Computed values

Formula & System & Method & Remark & Shortest bond length Ru-C [Å] & Longest bond length Ru-C [Å] & Shortest bond length Ru-Si (to the surface) [Å] & Longest bond length Ru-Si (to the surface) [Å] & Shortest bond length Ru-Ti (to the surface) [Å] & Longest bond length Ru-Ti (to the surface) [Å] \\
\hline
clean C54-TiSi$_{2}$(001) slab & Ru atom (bonded to 6 C, and to 2 Si and 2 Ti of the surface) of intact adsorbed RuCp2, adsorption density 0.64 nm⁻² & r2SCAN+rVV10 & the thin slab distorts; the surface is metastable, as it has a lower form; partly dissociated, with a bond stretched by over 18% & 2.22 & 2.32 & 2.34 & 2.36 & 2.82 & 3.07 \\